Calculated properties

With r2SCAN on r2SCAN+rVV10 geometries, we obtain for a surface Ru atom (bonded to 9 Ru, and to F of the adsorbate; 1.2 Å below the adsorbate-free surface's top heavy atom) beside intact adsorbed CH3F on Ru(0001)-(2×2) with 0.25 ML of O in hcp sites (0.99 nm⁻² coverage) a Bader charge of Ru (ground state) of 0.11 e and a Bader charge of Ru (with the core hole, counting its charge) of -0.17 e.

With r2SCAN on r2SCAN+rVV10 geometries, we obtain for a Ru atom (bonded to 4 O, and to 2 O of the surface) of intact adsorbed RuO4 on hydroxyl-terminated monoclinic HfO2 (-111) (terminal OH: 2.3 nm⁻², bridging OH: 2.3 nm⁻², H2O: 2.3 nm⁻²) (0.76 nm⁻² coverage) (remark: a bond of the surface opens; less sure, as electrons probably drifted into a level that the hole pulls down) a Bader charge of Ru (with the core hole, counting its charge) of 1.72 e and an adsorbate's gain of Bader electrons with the core hole (which overstates the charge transfer) of 0.78.